Simulation summary

Within DFT-PBEsol, Si2CO6 (C222) (at 7.5 GPa) is found to have a longest distance from Si to its first shell of neighbours of 1.600 Å and a change in volume of -4.367 %. Within DFT-r2SCAN, Sn3CO8 (C2) is found to have a formation energy of -1.50 eV/atom. molybdenum iron nickel phosphide (MoFeNi2P2) (Amm2) ((001) in-plane biaxial strain of -2%) was studied in DFT-PBEsol, where its volume equals 11.2 Å³/atom. Within HSE06@PBE, Zn3SSe2 (Cmc2_1) is found to have a calculated smallest direct gap of 2.662 eV. molybdenum rhenium sulfide (MoReS4) (Cm) was studied in optB88-vdW, where its formation energy equals -0.78 eV/atom. Within DFT-PBE, magnesium silver phosphide (MgAgP) (P-62m) is found to have a bulk modulus of 79 GPa. Within DFT-PBEsol, a freestanding sheet of tungsten telluride (WTe2) (uniaxial strain of +3% parallel to the shortest primitive vector, no Poisson relaxation) is found to have a calculated band gap of 1.03 eV. Nb2W2Mo (I4/mmm) (+4.5% biaxial strain in the (001) plane) was studied in DFT-PBE, where its volume equals 17.8 Å³/atom. Within MACE-MPA-0 (machine-learned potential), titanium niobium oxide (TiNbO4) (R-3m) is found to have a volume of 10.2 Å³/atom. Within DFT-PBEsol, the Zr-Zn compound ZrZn3 (Pm-3m) (with the lattice vectors of ZrHg3) is found to have a calculated band gap of 0.00 eV. Within DFT-HSE06, CdZrCSe (P3m1) (+2% uniaxial strain along [0001]) is found to have a calculated band gap of 1.53 eV. Within DFT-PBEsol, a freestanding sheet of gallium selenide (GaSe) is found to have a formation energy of -0.54 eV/atom.